vanadium(IV) telluride (VTe2) (R3m), at 1.5 gigapascals / optPBE-vdW / DOS near EF (about ±0.2 eV): 0.428 states/eV per atom / mean carrier speed at the Fermi energy: 2.236 10⁵ m/s / spin polarisation in the vicinity of the Fermi level: -55.17 % / highest spin magnetic moment among all atomic sites: 0.924 Bohr magnetons
NiSbO2 (C222_1), AFM stacking of FM (001) layers / LDA / net magnetization: 0.00 μB/atom